## OH-terminated α-cristobalite SiO2(101) with 4.9 single Si-OH groups per nm², band of the umbrella of CH3 bonded to Si (3 modes per cell) at the reacting site before the step O-SiMe3* + WF6 → O-WF5* + SiMe3F (earlier: SiMe3(NMe2) binds at O-H and loses NMe2 as HNMe2), 1.6 nm² surface cell
rev-vdW-DF2 results
remark: not checked against measurements
I_IR per cell (E ⊥ surface): 17 km/mol

## otherwise H-terminated Si(110), band of the Si-H stretch of SiH bonded to three Si (2 modes per cell) beside the reacting site before the step AsH3(g) → AsH2* + H* (at two bonded surface atoms (bare Ge and bare Ge)), 1.3 nm² surface cell
GGA-PBEsol results
remark: not checked against measurements; rough, from few k-points
per-cell infrared absorption intensity summed over x and y in the surface plane: 150 km/mol

## amorphous InGaZnO4 with 6.9 OH per nm², band of the bend of OH bonded to two Zn (the lower in wavenumber of 2 such; one mode per cell) at the reacting site before the step O-H* + O-ZnEt* → (O)2Zn* + C2H6 (earlier: ZnEt2 binds at O-H and loses Et as C2H6), 1.2 nm² cell
rev-vdW-DF2 results
remark: not checked against measurements; one small patch, and a learned potential made the glass; less sure, as it couples to atoms that were held
I_IR per cell (E ⊥ surface): 4.2 km/mol

## β-Si3N4(0001) with 6.0 NH2/nm² and 6.0 NH/nm², band of the C-C stretch of CH2 bonded to C and Ru (mixed with the umbrella of CH3 bonded to C; scissor of CH2 bonded to C and Ru; the higher in wavenumber of 2 such; one mode per cell) at the reacting site after the step Ru(dmbd)(CO)3 → Ru(dmbd)(CO)2* + CO (dmbd = 2,3-dimethylbutadiene), 1.5 nm² surface cell
GGA-PBEsol results
remark: not checked against measurements; the product may have lower forms
I_IR per cell (E ⊥ surface): 1.0 km/mol

## hydroxylated monoclinic HfO2(-111), with 2.3 terminal OH and 2.3 bridging OH per nm², band of the Hf-O stretch of OH bonded to Hf (mixed with the torsion of OH bonded to Hf; one mode per cell) at the reacting site before the step OH* + MeSO3H → O3SMe* + H2O, 1.3 nm² cell
GGA-PBEsol results
remark: not checked against measurements
I_IR per cell (E ⊥ surface): 29 km/mol

## bare Ru(0001), band of the symmetric C-H stretch of CH3 bonded to N (3 modes per cell) at the reacting site after the step Ta(NMe2)5 → Ta(NMe2)4* + NMe2*, 1.0 nm² cell
rev-vdW-DF2 results
remark: not checked against measurements; the product may have lower forms
I_IR per cell (E ⊥ surface): 160 km/mol